First-principles data

Calculations on the H-decorated O vacancy close to the interface of Al2O3 on Si(001) (0.2 Å into the amorphous Al2O3 from interface 1, the upper (001) face of Si against Al2O3) with HSE06 (remark: one site in one model) yield a net magnetic moment (spin only) in charge state +1 of 0.00 Bohr magnetons, a distance from the H atom to its nearest bonded neighbor, Si, in the +1 charge state of 1.616 Å and an IAO charge of the H atom, charge state +1 of -0.17 e. With HSE06, we obtain for O vacancy with added H near the amorphous Al2O3/amorphous InGa3Zn2O8 interface (5.2 Å into the a-Al2O3 from interface 1) (remark: one site in one model) a net magnetic moment (spin only) in charge state +1 of 0.00 Bohr magnetons, a distance from the H atom to its nearest bonded neighbor, Al, in the +1 charge state of 1.673 Å and an IAO charge of the H atom, charge state +1 of -0.24 e. Calculations on V_O with NH added, near the amorphous HfO2/amorphous In3GaZn2O8 interface (0.5 Å into the a-In3GaZn2O8 from interface 1) with HSE06 (remark: one site in one model) yield a net magnetic moment (spin only) in charge state 0 of 0.00 Bohr magnetons. With r2SCAN, we obtain for an interstitial Mg solute atom in amorphous Si:H with c_H = 10 at.% (in the 0 charge state, mean over the most stable site of each cell) (remark: a learned potential made the glass) a M_tot of 0 Bohr magnetons. With HSE06, we obtain for V_O with H and F added, near the amorphous Al2O3/amorphous InGaZnO4 interface (0.7 Å into the a-InGaZnO4 from interface 2) (remark: one site in one model) a net magnetic moment (spin only) in charge state +2 of 0.00 Bohr magnetons. Calculations on a near-interface In vacancy with H incorporated in an amorphous Al2O3/bixbyite In2O3(001) stack (3.7 Å from interface 1, on the bixbyite In2O3 side) with HSE06 (remark: one site in one model) yield a net magnetic moment (spin only) in charge state -2 of 0.00 Bohr magnetons, a distance from the H atom to its nearest bonded neighbor, O, in the -2 charge state of 0.973 Å and an IAO charge of the H atom, charge state -2 of 0.41 e. Calculations on OH on Se's site in free-standing monolayer 1T-ZrSe2 with HSE06 (remark: such sites, shapes and spins missed their lab check) yield a N_↑ − N_↓ (q = +1) of 0.0 Bohr magnetons and a N_↑ − N_↓ (q = -1) of 0.0 Bohr magnetons. Calculations on an O vacancy near the interface of SiO2 on Si3N4 (5.1 Å into the amorphous SiO2 from interface 1, at a site bonded to 2 Si) with HSE06 (remark: one site in one model) yield a net magnetic moment (spin only) in charge state +2 of 0.00 Bohr magnetons and a R_min(Si-Si) across the vacancy (charge +2) of 5.27 Å. Calculations on O vacancy with added N near the amorphous HfO2/amorphous In2O3 interface (6.5 Å into the a-In2O3 from interface 1) with HSE06 (remark: one site in one model) yield a net magnetic moment (spin only) in charge state +4 of 1 Bohr magnetons, a distance from the N atom to its nearest bonded neighbor, O, in the +4 charge state of 1.315 Å, an IAO charge of the N atom, charge state +4 of 0.12 e and a Hirshfeld spin moment of the N atom carrying the most spin, charge state +4 of 0.49 Bohr magnetons. Calculations on free-standing graphene with a six-atom hole (one ring) (in a periodic sheet of 66 atoms) with r2SCAN+rVV10 yield a net spin magnetisation of 0.00 Bohr magnetons, a size of the largest atomic moment that opposes the main one (in its PAW sphere) of 0.58 μB, a size of the largest atomic moment (in its PAW sphere) of 0.58 μB, a radius of the widest straight channel through the sheet (to the nuclei) of 2.92 Å, an out-of-plane buckling of 0.00 Å and a largest displacement of an atom as the defect relaxes of 0.09 Å. With rev-vdW-DF2 on r2SCAN+rVV10 geometries, we obtain for one Cl atom on free-standing graphene with a six-atom hole (one ring) whose 6 rim atoms each carry one H (at the TS for diffusion through the layer) (remark: the spin state depends on the k-mesh) a net spin magnetisation of 0.00 Bohr magnetons. Calculations on V_O defect in the interface region of SiO2 on Si(110) (within a-SiO2, 0.2 Å beyond interface 1, first shell of 2 Si) with HSE06 (remark: one site in one model) yield a net magnetic moment (spin only) in charge state +2 of 0.00 Bohr magnetons and a R_min(Si-Si) across the vacancy (charge +2) of 4.74 Å. With HSE06, we obtain for Si_In defect in a free-standing InSe monolayer (remark: a carrier spreads over the cell; such sites, shapes and spins missed their lab check) a N_↑ − N_↓ (q = 0) of 1 Bohr magnetons, a shortest Si–Se interatomic distance at charge 0 of 2.33 Å and a net Bader charge of Si in the 0 charge state of 1.39 e. Calculations on aluminum on the indium site with added hydrogen near the interface of a-Al2O3 on a-In3GaZn2O8 (2.3 Å into the a-In3GaZn2O8 from interface 1) with HSE06 (remark: one site in one model) yield a net magnetic moment (spin only) in charge state -1 of 0.00 Bohr magnetons. Calculations on an adatom of B on free-standing monolayer 2H-WS2 with HSE06 (remark: the same atoms are lower as another defect; such sites, shapes and spins missed their lab check) yield a N_↑ − N_↓ (q = -1) of 0.0 Bohr magnetons, a shortest B–S interatomic distance at charge -1 of 1.82 Å and a net Bader charge of B in the -1 charge state of 1.11 e. With HSE06, we obtain for interstitial H near the interface of orthorhombic Hf0.5Zr0.5O2(100) on amorphous Al2O3 (2.5 Å into the amorphous Al2O3 from interface 2, bonded to 1 O at charge +1, bonded to 2 Al at charge -1) (remark: one site in one model) a net magnetic moment (spin only) in charge state -1 of 0.00 Bohr magnetons, a distance from the H atom to its nearest bonded neighbor, Al, in the -1 charge state of 1.689 Å and an IAO charge of the H atom, charge state -1 of -0.27 e.